Calculated properties

NbTiN₂ (space group P4/mmm), under uniaxial strain of -1% in the [110] direction; rev-vdW-DF2; D(E) averaged from about 0.2 eV below to about 0.2 eV above EF: 0.456 states/eV per atom; mean Fermi speed: 7.938 10⁵ m/s; strain energy Es: 2.149 meV/atom; σ (uniaxial, tension positive): -6.582 GPa
zirconium diselenide, 2D slab; HSEsol; conduction band minimum below the vacuum level: 5.0 eV
W3MoGeSi7 (space group Pmm2), +0.75% shear strain between [001] and [010]; r2SCAN; D(E) averaged from about 0.4 eV below to about 0.4 eV above EF: 0.108 states/eV per atom; strain energy Es: 0.502 meV/atom; shear stress: 1.577 GPa
Cs2AgSbCl6 double perovskite (space group Fm-3m), -1.5% biaxial strain in the (001) plane; PBEsol; theoretical band-gap energy: 1.0 eV
ZnCdMg₂O₄ (space group Pm), under biaxial strain of -1% in the (001) plane; PBEsol (remark: doubtful); mean electronic dielectric constant ε∞: 4.160; direction-averaged n(0): 2.039
Bi₂AlGa (space group R3m), at the lattice parameters of GaAlSb₂; PBE; theoretical band-gap energy: 0.0 eV
calcite-type iron borate, under uniaxial strain of +0.8% in the [0001] direction; r2SCAN (remark: not the ground state); mean lateral strain ε_lat: -0.174 %
Co₃Hf₃GeSi₂ (space group P-62m); WC (remark: doubtful); net magnetic moment μ: 0.0 μB/atom
potassium hexachloroplatinate (space group Fm-3m), at the lattice parameters of K₂PtBr₆; HSE06; theoretical lowest direct band-gap energy E_dir: 3.482 eV
thallium iodide (space group Cmcm); rev-vdW-DF2; K0: 16 GPa [measured: bulk modulus 17.1 GPa]
sinoite (disilicon dinitride oxide), +3% biaxial strain parallel to (100), zero out-of-plane strain; WC; hole effective mass mh* harmonically averaged over directions: 1.944 mₑ
CaMnFeBi2 (space group I-4m2); PBE; D(E) averaged from about 0.2 eV below to about 0.2 eV above EF: 0.756 states/eV per atom; DOS spin polarization near EF: 18.87 %; largest local spin magnetic moment μ_spin: 2.806 μB